formula  case  theory  remark  result
threefold-coordinated Si atom (C_3≡Si•) near the interface of SiO2 on polar 4H-SiC faces  0.8 Å into the 4H-SiC from interface 1, the Si face, (0001), of 4H-SiC against SiO2, total charge 0, reaction: Si• + HF → Si-F + H  hybrid DFT (HSE06)  one path at one site in one model; not checked against measurements  ΔE of reaction, isolated reactants to isolated products 0.09 eV
clean wurtzite ZnO(10-10)  ordered monolayer of the thiol C12H23F3S (R-SH → RS* + H*, R = 12,12,12-trifluorododecyl, H* on a surface anion), 3.98 molecules/nm², 2 per cell  BEEF-vdW on rev-vdW-DF2 geometries  not checked against measurements  monolayer formation energy per molecule from the uncoated substrate and the vapor (negative values favorable) -2.39 eV
amorphous In-Ga-Zn oxide (In:Ga:Zn = 1:1:2)  random O atom, defect-free  LAK with a full core hole on r2SCAN geometries  such values missed their lab check; a learned potential made the glass  site-to-site variation (1σ) in the O K-edge XAS centroid energy across 64 sites 0.23 eV; center of gravity of the O K-edge absorption between 528 and 548 eV, averaged over the 5 sites with 2 Ga and 1 Zn nearest neighbors (1 eV broadening, calibrated against the experimental ZnO peak) 538.67 eV; center of gravity of the O K-edge absorption between 528 and 548 eV, averaged over the 3 sites with 1 Ga and 3 Zn nearest neighbors (1 eV broadening, calibrated against the experimental ZnO peak) 538.76 eV; spectral center of mass of the oxygen K-edge XAS within 528–548 eV, after 1 eV broadening and alignment to the measured ZnO peak, mean over the 5 oxygen sites whose bonded neighbors are 2 indium, 1 gallium and 1 zinc 538.54 eV; center of gravity of the O K-edge absorption between 528 and 548 eV, averaged over the 6 sites with 2 In and 2 Zn nearest neighbors (1 eV broadening, calibrated against the experimental ZnO peak) 538.47 eV
near-interface O vacancy complexed with 2 H atoms at Si4O5N2/Si(001)  in the amorphous Si4O5N2, 0.3 Å away from interface 1  HISS  one site in one model; one charge is only metastable; its depth differs with its charge; the same calculation in HSE06 missed its lab check  +1/0 trap level above the silicon valence band edge -0.78 eV